- AlNaCs2H6 (space group R-3m): r²SCAN energy separation ΔE to the next valence band 0.13 eV
- colusite TiCu13Sb3S16: r²SCAN energy separation ΔE to the next valence band 0.00 eV
- Ho2PbS4 (space group Pnma): r²SCAN energy separation ΔE to the next valence band 0.00 eV
- Cs2Na2P2S6 (space group C2/m): r2SCAN+rVV10 energy separation ΔE to the next valence band 0.22 eV
- Al2Ca3N4 (space group Pnna): r²SCAN energy separation ΔE to the next valence band 0.00 eV
- Na10CaSn12 (space group I-43m): r²SCAN energy separation ΔE to the next valence band 0.00 eV
- ZnSiAsP (space group I212121): r²SCAN energy separation ΔE to the next valence band 0.03 eV
- Ta6CaCs2Cl18 (space group R-3): r²SCAN energy separation ΔE to the next valence band 1.07 eV
- PdRbCsCl4 (space group Pmmm): r2SCAN+rVV10 energy separation ΔE to the next valence band 0.00 eV
- PaIn2LiSe4 (space group P2/m): r2SCAN+rVV10 energy separation ΔE to the next valence band 0.64 eV
- Nb2O14S3 (space group Pna2_1): r²SCAN energy separation ΔE to the next valence band 0.00 eV
- InSrNaBr4 (space group Imma): r2SCAN+rVV10 energy separation ΔE to the next valence band 0.00 eV
- AIS (space group R-3m): r²SCAN energy separation ΔE to the next valence band 0.08 eV
- Sr2Si2Se5 (space group P2_1/c): r2SCAN+rVV10 energy separation ΔE to the next valence band 0.00 eV
- antimony(III) chloride (space group Pnma): r2SCAN+rVV10 energy separation ΔE to the next valence band 0.00 eV
- TiCsPS5 (space group P-1): r2SCAN+rVV10 energy separation ΔE to the next valence band 0.06 eV
- Na2Nb2O5Cl2 (space group I4/mmm): r²SCAN energy separation ΔE to the next valence band 0.00 eV
- PaK5O5 (space group C2/m): r²SCAN energy separation ΔE to the next valence band 0.01 eV
- CsNa3TiO4 (space group P-1): r²SCAN energy separation ΔE to the next valence band 0.00 eV
- C10H12N4O (space group P2/c): r2SCAN+rVV10 energy separation ΔE to the next valence band 0.25 eV
- ZnNa3K3F8 (space group R-3m): r²SCAN energy separation ΔE to the next valence band 0.00 eV
- Li2NaBO3 (space group P2_1/c): r²SCAN energy separation ΔE to the next valence band 0.00 eV
- Pb2NaIO6 (space group P2_1/c): r²SCAN energy separation ΔE to the next valence band 0.00 eV
- TmTl2NaF6 (space group C2/m): r²SCAN energy separation ΔE to the next valence band 0.00 eV